Simulation summary

- Al2 Ni1 W1 (Fm3̄m): DFT-PBE DOS near E_F (about ±0.2 eV) 0.837 states/eV per atom, mean carrier speed at the Fermi energy 3.628 10⁵ m/s
- ordered W₀.₅Mo₀.₅N (Pmm2), +3% [001]/[100] shear strain: DFT-r2SCAN DOS near E_F (about ±0.2 eV) 0.507 states/eV per atom
- Ge1 S4 Sb2 (R3̄m), under biaxial strain of +0.5% in the (0001) plane: optB86b-vdW DOS near E_F (about ±0.2 eV) 0.390 states/eV per atom
- WC-type MoN (P-6m2), -3% biaxial strain in the (10-10) plane: DFT-PBEsol DOS near E_F (about ±0.2 eV) 0.503 states/eV per atom, mean carrier speed at the Fermi energy 6.560 10⁵ m/s, E_strain 47.71 meV/atom, average in-plane stress (tensile positive) -26.89 GPa
- SrTiNi2Zn (Amm2): DFT-PBEsol DOS near E_F (about ±0.2 eV) 0.823 states/eV per atom
- Cr1 Nb2 Se4 (C2/m), +2% uniaxial deformation along [100], cell otherwise fixed: DFT-r2SCAN (remark: doubtful) DOS near E_F (about ±0.2 eV) 0.778 states/eV per atom, E_strain 3.539 meV/atom, uniaxial stress σ (positive in tension) 3.025 GPa
- NiMoP2 (P63/mmc), +2.4% uniaxial strain along [0001]: DFT (LDA) DOS near E_F (about ±0.2 eV) 0.287 states/eV per atom, E_strain 6.151 meV/atom, uniaxial stress σ (positive in tension) 6.205 GPa
- C5 Hf2 Ta3 (C2/m): rVV10 DOS near E_F (about ±0.2 eV) 0.265 states/eV per atom